{"formula": "Sr2AuSb", "sg": "P4/mmm", "case": "neutral Sr vacancy, calculated in a cell of 32 atoms", "xc": "r²SCAN+SOC", "density of states within about 0.4 eV of the Fermi level [states/eV per atom]": 0.328}
{"formula": "Ag2ZnSiSe2Te2", "sg": "Fmm2", "xc": "BEEF-vdW", "density of states within about 0.4 eV of the Fermi level [states/eV per atom]": 0.102}
{"formula": "La5Ga2Sn", "sg": "I4/mcm", "xc": "HISS", "density of states within about 0.4 eV of the Fermi level [states/eV per atom]": 0.708}
{"formula": "Au7In2Ga2", "sg": "C2/m", "xc": "BEEF-vdW", "remark": "doubtful: it relaxed to a cell whose proportions differ from the given one's by over 8%", "density of states within about 0.4 eV of the Fermi level [states/eV per atom]": 0.295}
{"formula": "ScIr2Ga7", "sg": "Fmmm", "case": "Al substituting for Ga (4-fold site), 1 in 21", "xc": "DFT (r2SCAN)", "density of states within about 0.4 eV of the Fermi level [states/eV per atom]": 0.400}
{"formula": "BaSr2Zn", "sg": "C2/m", "case": "neutral Zn vacancy, 32-atom cell", "xc": "r²SCAN+D3(BJ)-ATM", "density of states within about 0.4 eV of the Fermi level [states/eV per atom]": 1.002}
{"formula": "SnGe13C2", "sg": "Cm", "case": "neutral Ge vacancy (site 13 of 13), calculated in a cell of 48 atoms", "xc": "rev-vdW-DF2", "remark": "doubtful: a label or description may not fit the structure that was computed", "density of states within about 0.4 eV of the Fermi level [states/eV per atom]": 0.184}
{"formula": "MoIr3", "sg": "P63/mmc", "case": "Zr substituting for Ir, 8.33% Zr", "xc": "mBEEF", "density of states within about 0.4 eV of the Fermi level [states/eV per atom]": 0.659}
{"formula": "Ta3Bi2S6", "sg": "P6_3/mcm", "case": "Bi-site Mo, on 1 of 8 sublattice sites", "xc": "DFT (r2SCAN)", "remark": "doubtful: two programs disagree under PBEsol", "density of states within about 0.4 eV of the Fermi level [states/eV per atom]": 0.366, "net spin moment of the cell [μB]": 2.713, "largest spin moment on one atom [μB]": 2.931}
{"formula": "Sr2MgZn4Si3", "sg": "P-4m2", "case": "neutral N interstitial, calculated in a cell of 30 atoms", "xc": "DFT (r2SCAN)", "density of states within about 0.4 eV of the Fermi level [states/eV per atom]": 0.242}
{"formula": "W2TiMoS8", "sg": "P3m1", "case": "Bi substituting for Mo, 1 in 4", "xc": "HSE12s", "density of states within about 0.4 eV of the Fermi level [states/eV per atom]": 0.167}
{"formula": "Ca2MnPt4Ga3", "sg": "P-4m2", "case": "neutral N interstitial, calculated in a cell of 30 atoms", "xc": "DFT (r2SCAN)", "density of states within about 0.4 eV of the Fermi level [states/eV per atom]": 0.376, "spin polarisation near the Fermi level [%]": 2.79, "net spin moment of the cell [μB]": 12.42}